Calculated properties

compound; theory; remark; result
amorphous In19Se81; r2SCAN+rVV10; "a learned potential made the glass; this method failed its lab check; its conductivities tend to be low"; Allen-Feldman thermal conductivity at 600 K 0.156 W m-1 K-1
C44B35Si21 glass (mass density 2.629 g cm⁻³); r2SCAN+rVV10; "a learned potential made the glass; this method failed its lab check; its conductivities tend to be low"; Allen-Feldman thermal conductivity at 600 K 1.93 W m-1 K-1
Ge35Te34S31 glass (at.%); r2SCAN+rVV10; a learned potential made the glass; mass density (ρ) 4.32 g cm⁻³
ZnO–SiO2–SnO2 glass (56 mol% ZnO, 30 mol% SiO2, 14 mol% SnO2); r2SCAN+rVV10; a learned potential made the glass; "minimum thermal conductivity κ_min at 300 K from the Cahill model 0.95 W m-1 K-1; Cahill–Pohl κ_min(T → ∞) 1.1 W m-1 K-1; compressional wave velocity 5.05 km/s; shear wave velocity 2.61 km/s"
TiO2–La2O3 glass (77.3 mol% TiO2, 22.7 mol% La2O3); r2SCAN+rVV10; a learned potential made the glass; mass density (ρ) 4.98 g cm⁻³
Al2O3–HfO2–Lu2O3 glass (63.8 mol% Al2O3, 27.6 mol% HfO2, 8.6 mol% Lu2O3); r2SCAN+rVV10; a learned potential made the glass; "mean Z*_Al 2.82 e; mean Z*_Hf 4.53 e; mean Z*_Lu 3.54 e; mean Z*_O -2.00 e"
Ge5Sb48Se47 glass (at.%); r2SCAN+rVV10; "a learned potential made the glass; this method failed its lab check; its conductivities tend to be low"; "Allen-Feldman thermal conductivity at 100 K 0.152 W m-1 K-1; Allen-Feldman thermal conductivity at 150 K 0.161 W m-1 K-1; Allen-Feldman thermal conductivity at 200 K 0.164 W m-1 K-1; Allen-Feldman thermal conductivity at 250 K 0.165 W m-1 K-1; Allen-Feldman thermal conductivity at 400 K 0.167 W m-1 K-1; Allen-Feldman thermal conductivity at 500 K 0.168 W m-1 K-1"
SnO2–SiO2 glass (71 mol% SnO2, 29 mol% SiO2); r2SCAN with HSE06's shift; a learned potential made the glass; refractive index at 633 nm 1.881